DFT results

Formula & Space group & Case & Theory & Remark & Isotropic ¹⁸¹Ta hyperfine coupling a [MHz] \\
\hline
monoclinic HfO2 & P2_1/c, No. 14 & complex of a Sn-on-Hf substitution and a Ta-on-Hf substitution, charge 0, spin 1/2, about C1 symmetry, nucleus: Ta with 7 O at 1.92 to 2.21 Å, part of the defect, 3.45 Å from the atom with the most spin & PBEsol on HSE06 geometries & transition-metal guests' couplings missed their lab check; this charge is never the stable one; much of the isotropic part may be the PAW potential's error; the PAW potential made test molecules' isotropic parts too large; the orbital term is left out, and may be large; the isotropic part lacks core polarization & -56.9 \\
monoclinic ZrO2 & P2_1/c, No. 14 & complex of a Ta-on-Zr substitution and an O interstitial, charge 0, spin 1/2, about C1 symmetry, nucleus: Ta with 7 O at 1.94 to 2.31 Å, part of the defect, 3.73 Å from the atom with the most spin & HSE06 & transition-metal guests' couplings missed their lab check; this charge is never the stable one; the PAW potential made test molecules' isotropic parts too large; the isotropic part lacks core polarization; in a test radical the isotropic part was over 25% off the all-electron value & -0.68 \\